At the r2SCAN+rVV10 level, Bi substituting for Sr in LiSrP (space group P-6m2) (1 in 8) shows a substitution energy E_sub of 2.79 eV.
According to rev-vdW-DF2, Pb substituting for Si (site 3 of 4) in SnSi7Ge8 (space group P-4m2) (1 in 14) (remark: doubtful: it includes the strain energy of another functional's geometry) has a substitution energy E_sub of 0.92 eV.